| Formula | Symmetry | System | Functional | Remark | Result |
|---|---|---|---|---|---|
| SnTaNbO6 | Cm | -1% (001) biaxial strain | DFT-LDA | - | energy relative to the unstrained cell 1.912 meV/atom; mean in-plane stress, positive in tension -2.213 GPa |
| Ru7Ir | P-6m2 | - | vdW-DF2 | - | density of states within about 0.2 eV of the Fermi level 0.951 states/eV per atom |
| MgCdZnO3 | Cm | - | DFT (PBEsol) | doubtful | hole mass (harmonic mean over directions) 0.539 m_e |
| CaPtAl2 | R3m | in the BaPtAl2 lattice | MS2 | - | density of states within about 0.2 eV of the Fermi level 0.492 states/eV per atom; mean Fermi velocity 6.435 10⁵ m/s |